Calculated properties

Task: estimate the PBEsol result for PtAu4 in Im-3m.
Answer: orientationally averaged unscreened plasma frequency 5.266 eV and mean ρ0 × λ over crystal directions 13.00 10⁻¹⁶ Ω m²

Q: What does PBE give for bcc calcium (remark: doubtful)?
A: The orientationally averaged unscreened plasma frequency is 3.122 eV.

Task: estimate the PBE result for Ag₂Ga₃ in P-3m1, No. 164.
Answer: orientationally averaged unscreened plasma frequency 7.790 eV, basal-plane Drude plasma energy ħω_p 7.597 eV, Drude plasma frequency for light polarized along c 8.161 eV, mean ρ0 × λ over crystal directions 9.140 10⁻¹⁶ Ω m², product of resistivity and electron mean free path in the ab plane 9.603 10⁻¹⁶ Ω m² and c-axis resistivity scaling figure of merit (ρ0λ) 8.337 10⁻¹⁶ Ω m²

Task: estimate the PBE result for L12 LaPd₃.
Answer: orientationally averaged unscreened plasma frequency 4.448 eV and mean ρ0 × λ over crystal directions 19.24 10⁻¹⁶ Ω m²

Q: What does PBE give for TiC2 in P6/mmm (remark: doubtful)?
A: The orientationally averaged unscreened plasma frequency is 5.719 eV, the basal-plane Drude plasma energy ħω_p is 6.092 eV and the Drude plasma frequency for light polarized along c is 4.890 eV.

Q: What does PBEsol give for PtCu in C2, No. 5?
A: The orientationally averaged unscreened plasma frequency is 4.749 eV, the mean ρ0 × λ over crystal directions is 9.730 10⁻¹⁶ Ω m² and the energy difference ΔE with respect to the R-3m ordered configuration is 61.97 meV per atom.

Q: What does PBE give for AuCuSnIn in P3m1, No. 156?
A: The orientationally averaged unscreened plasma frequency is 7.241 eV, the basal-plane Drude plasma energy ħω_p is 7.627 eV, the Drude plasma frequency for light polarized along c is 6.399 eV, the mean ρ0 × λ over crystal directions is 10.33 10⁻¹⁶ Ω m², the product of resistivity and electron mean free path in the ab plane is 9.628 10⁻¹⁶ Ω m² and the c-axis resistivity scaling figure of merit (ρ0λ) is 12.08 10⁻¹⁶ Ω m².

Task: estimate the PBEsol result for SrAl₄ in I4/mmm, No. 139.
Answer: orientationally averaged unscreened plasma frequency 4.403 eV, basal-plane Drude plasma energy ħω_p 5.030 eV, Drude plasma frequency for light polarized along c 2.746 eV, mean ρ0 × λ over crystal directions 20.39 10⁻¹⁶ Ω m², product of resistivity and electron mean free path in the ab plane 16.20 10⁻¹⁶ Ω m² and c-axis resistivity scaling figure of merit (ρ0λ) 42.32 10⁻¹⁶ Ω m²